First-principles data

HSE12 run on Rh₄Mo (I4/m), (110) surface, 8.5 Å thick film finished: calculated bandgap energy = 0.00 eV
r²SCAN+rVV10 run on AlCu₄Ca₂Ge₃ (C222), iron at the copper position (site 2 of 3), 1 out of 12 finished: mean density of states in a window of roughly ±0.4 eV centred on E_F = 0.383 states/eV per atom, spin polarization near the Fermi level = -2.61 %, maximum atom-resolved spin moment = 2.734 μB
r²SCAN run on Cu₂Au₁₀Ca (P1̄), neutral nitrogen interstitial defect, cell size N_atoms = 26 finished: mean density of states in a window of roughly ±0.4 eV centred on E_F = 0.291 states/eV per atom
rev-vdW-DF2 run on ordered Ba₀.₇₅Sr₀.₂₅ (P6̄m2), (112̄0) surface, 8.6 Å thick film (remark: doubtful) finished: mean density of states in a window of roughly ±0.2 eV centred on E_F = 1.490 states/eV per atom
GGA-PBEsol run on AlScY₂O₆ (P2₁/c) finished: polycrystalline shear wave velocity = 4.402 km/s, Debye characteristic temperature from elastic data = 654.7 K
GGA-PBEsol run on Pd₃Ti₅ (P4/mmm), (110) surface, 8.2 Å thick film finished: mean density of states in a window of roughly ±0.2 eV centred on E_F = 1.292 states/eV per atom
PET-OMat-S (machine-learned potential) run on InRh₂Mn (Fm3̄m), zinc at the indium position, 1 out of 8 (remark: not the ground state) finished: substitution energy E_sub = 0.20 eV
r²SCAN run on In₃NiRh₂ (P3̄m1), (101̄0) surface, 7.8 Å thick film finished: surface energy σ = 1.27 J/m²